Computed values

Crystal, Symmetry, Functional, Result
LiCaLaN₂, "P3m1, trigonal", r2SCAN+rVV10, "lowest optical vibration at Γ 99 cm⁻¹; highest vibration at Γ, with the longitudinal shift 562 cm⁻¹; mean frequency of the polar vibrations 136 cm⁻¹"
YBi2O3Cl3, P21/m, r2SCAN+D4, "lowest optical vibration at Γ 55 cm⁻¹; highest vibration at Γ, with the longitudinal shift 564 cm⁻¹; least principal static permittivity 10.05"
PtZrSe₄, "P3̄m1, trigonal", r2SCAN+rVV10, "lowest optical vibration at Γ 27 cm⁻¹; highest vibration at Γ, with the longitudinal shift 271 cm⁻¹"
cinnabar-type HgSe, -, r2SCAN+rVV10, "lowest optical vibration at Γ 30 cm⁻¹; highest vibration at Γ, with the longitudinal shift 231 cm⁻¹"
Ho₄O₅Cl₂, "R3̄m, rhombohedral", r2SCAN+D4, "lowest optical vibration at Γ 43 cm⁻¹; highest vibration at Γ, with the longitudinal shift 578 cm⁻¹; least principal static permittivity 6.39"
HeAs₂Se₃, "Pmn2₁, orthorhombic", r2SCAN+rVV10, "lowest optical vibration at Γ 35 cm⁻¹; highest vibration at Γ, with the longitudinal shift 287 cm⁻¹"
K2MoO3S, C2/m, r2SCAN+rVV10, "lowest optical vibration at Γ 61 cm⁻¹; highest vibration at Γ, with the longitudinal shift 924 cm⁻¹"
ordered TlI₁.₅Br₀.₅, "C2/m, monoclinic", r2SCAN+rVV10, "lowest optical vibration at Γ 15 cm⁻¹; highest vibration at Γ, with the longitudinal shift 163 cm⁻¹"
TlAsSe₂, "R3̄m, rhombohedral", r2SCAN+rVV10, "lowest optical vibration at Γ -32 cm⁻¹; highest vibration at Γ, with the longitudinal shift 209 cm⁻¹"
chalcopyrite In₀.₅Ga₀.₅P, -, r2SCAN+rVV10, "lowest optical vibration at Γ 80 cm⁻¹; highest vibration at Γ, with the longitudinal shift 390 cm⁻¹"
Ta₂Nb, "Cmme, orthorhombic", GGA-PBE, "lowest optical vibration at Γ 42 cm⁻¹; highest vibration at Γ, without the longitudinal shift 158 cm⁻¹"
NaRhTe₂, "R3̄m, rhombohedral", r2SCAN+rVV10, "lowest optical vibration at Γ 104 cm⁻¹; highest vibration at Γ, with the longitudinal shift 205 cm⁻¹"